Simulation summary

## WP2 in C2/m, -3% uniaxial strain along [100]
HSEsol results
density of electronic states g(E) within roughly 0.2 eV on either side of the Fermi level: 0.152 states/eV per atom
elastic strain energy: 18.90 meV atom⁻¹
σ (uniaxial, tension positive): -14.48 GPa

## PdIn in Pm-3m, +2.25% uniaxial strain along [111], other dimensions held
PBEsol results
density of electronic states g(E) within roughly 0.2 eV on either side of the Fermi level: 0.365 states/eV per atom
average v_F: 9.649 10⁵ m/s
elastic strain energy: 5.203 meV atom⁻¹
σ (uniaxial, tension positive): 4.245 GPa

## TiAl2Si in I4/mmm
r2SCAN results
density of electronic states g(E) within roughly 0.2 eV on either side of the Fermi level: 0.413 states/eV per atom
average v_F: 4.061 10⁵ m/s
isotropically averaged Drude plasma energy: 3.786 eV
unscreened plasma energy in the basal plane: 3.704 eV
ħω_p,c: 3.944 eV
(ρλ)_avg over directions: 15.50 10⁻¹⁶ Ω m²

## Y2CuPt in Fm-3m
N12-SX results
density of electronic states g(E) within roughly 0.2 eV on either side of the Fermi level: 0.449 states/eV per atom
average v_F: 7.773 10⁵ m/s

## PtPdNi2Si2 in P4mm, +1.6% uniaxial strain along [001]
LDA results
density of electronic states g(E) within roughly 0.2 eV on either side of the Fermi level: 0.164 states/eV per atom
elastic strain energy: 2.629 meV atom⁻¹
σ (uniaxial, tension positive): 4.285 GPa

## HfWAu8 in Cmmm
r2SCAN results
density of electronic states g(E) within roughly 0.2 eV on either side of the Fermi level: 0.466 states/eV per atom

## Nb5Ni in P4/mmm
HSE06 results
density of electronic states g(E) within roughly 0.2 eV on either side of the Fermi level: 0.877 states/eV per atom
shear modulus (VRH average): 27.71 GPa
Hill-averaged Young's modulus: 79.22 GPa
C11: 243.5 GPa
C12: 186.2 GPa
C13: 140.4 GPa

## Mg2Sc2Cu3 in R-3m
rSCAN results
density of electronic states g(E) within roughly 0.2 eV on either side of the Fermi level: 0.502 states/eV per atom